Simulation summary

Task: estimate the rev-vdW-DF2 result for an ordered monolayer of the carboxylic acid C8H8O2 (R-COOH → RCOO* + ½ H2, R = benzyl) on pristine (110) face of NiAl (4.33 molecules per square nanometre, with 2 in the computational cell) (remark: this kind of calculation missed its lab check).
Answer: monolayer thickness (from the uncoated surface's top atom to the molecules', not counting H) 7.4 Å

Task: estimate the rev-vdW-DF2 result for an ordered monolayer of the thiol C6H6S (R-SH → RS* + H*, R = phenyl, H* on a surface anion) on bare tetragonal SrTiO3(001), TiO2-ended (3.3 molecules per square nanometre, with 1 in the computational cell) (remark: this kind of calculation missed its lab check).
Answer: monolayer thickness (from the uncoated surface's top atom to the molecules', not counting H) 4.5 Å